At the r²SCAN+rVV10 level, P-3m1 Ge<sub>2</sub>Sb<sub>2</sub>Te<sub>5</sub> (0001) on top of Fdd2 Au<sub>2</sub>O<sub>3</sub> (110) shows a shortest interatomic distance across the interface of 1.90 angstrom and an interfacial dipole of -1.41 eV.
According to r²SCAN+rVV10, R-3m PdCoO<sub>2</sub> (01-12) on top of P4/nmm TmOI (001) has a shortest interatomic distance across the interface of 3.21 angstrom and an interfacial dipole of 0.507 eV.
At the r²SCAN+rVV10 level, R-3m Sr2NI(10-14) on P3221 SiO2(10-10) shows a shortest interatomic distance across the interface of 1.65 angstrom.
According to r²SCAN+rVV10, I4/mcm CuAl<sub>2</sub> (110) on top of P4<sub>2</sub>/mnm MgF<sub>2</sub> (101), coincidence cell 2 has a shortest interatomic distance across the interface of 1.90 angstrom and an interfacial dipole of 0.530 eV.
At the r²SCAN+rVV10 level, Fm-3m Th (111) on top of R-3m GeSb<sub>2</sub>Te<sub>4</sub> (0001) (remark: this method failed a lab check: work of separation) shows a work of separation of 1.26 J/m2.
According to r²SCAN+rVV10, R-3m CuCrO<sub>2</sub> (1-102) on top of I-4 ZnIn<sub>2</sub>Te<sub>4</sub> (100) has a work of separation of 0.295 J/m2, a shortest interatomic distance across the interface of 2.83 angstrom and an interfacial dipole of 0.0935 eV.
According to r²SCAN+rVV10, P4<sub>2</sub>/nmc Nb<sub>4</sub>O<sub>5</sub> (100) on top of P-4m2 AlInP<sub>2</sub> (100) [zincblende (110)] (remark: this method failed a lab check: work of separation) has a work of separation of 2.25 J/m2.
According to r²SCAN+rVV10, Fm-3m TiC (100) on top of P6<sub>3</sub>mc CdSe (10-10) has a shortest interatomic distance across the interface of 1.99 angstrom and an interfacial dipole of -0.259 eV.
According to r²SCAN+rVV10, Fm-3m Au(111) on R-3m RbErS2(0001), fit 2 (remark: this method failed a lab check: work of separation) has a work of separation of 0.449 J/m2.
According to r²SCAN+rVV10 with HSE06 band edges, P-6m2 NbN (10-10) on a Fm-3m Cs<sub>2</sub>ZrCl<sub>6</sub> (100) substrate (remark: this method failed a lab check: a barrier's change between two metals on one substrate) has an n-type Schottky barrier height of 3.65 eV and a p-type Schottky barrier height of 1.27 eV.
According to r²SCAN+rVV10 with HSE06 band edges, F-43m GaAs (110) on top of Fd-3m ZnGa<sub>2</sub>O<sub>4</sub> (110) has a barrier height for holes going from the film to the substrate of 3.33 eV and a barrier height for electrons going from the substrate to the film of 0.218 eV.
At the r²SCAN+rVV10 level, P-3m1 CaMg<sub>2</sub>Bi<sub>2</sub> (0001) on top of P6<sub>3</sub>/mmc MoTe<sub>2</sub> (0001) shows a work of separation of 0.385 J/m2, a shortest interatomic distance across the interface of 3.05 angstrom and an interfacial dipole of -0.335 eV.
At the r²SCAN+rVV10 level, Im-3m Na (100) on top of P4/mmm Sr<sub>2</sub>Nb<sub>5</sub>O<sub>9</sub> (001) shows a work of separation of 1.28 J/m2, a shortest interatomic distance across the interface of 2.46 angstrom and a work function difference (film minus the substrate) of -0.286 eV.
According to r²SCAN+rVV10, R-3m RbSmO<sub>2</sub> (10-14) on top of P4<sub>2</sub>/mnm TiO<sub>2</sub> (110) has a work of separation of 0.448 J/m2, a shortest interatomic distance across the interface of 2.55 angstrom and an interfacial dipole of -1.25 eV.
At the r²SCAN+rVV10 level, Cmcm CaPtO<sub>3</sub> (010) on top of Pbam Ca<sub>2</sub>SnO<sub>4</sub> (010) shows a work of separation of 2.21 J/m2, a shortest interatomic distance across the interface of 2.19 angstrom and an interfacial dipole of -2.01 eV.
According to HSE06, wurtzite-derived orthorhombic SnZnN<sub>2</sub> (space group Pna2<sub>1</sub>, #33) has a calculated band-gap energy of 1.34 eV.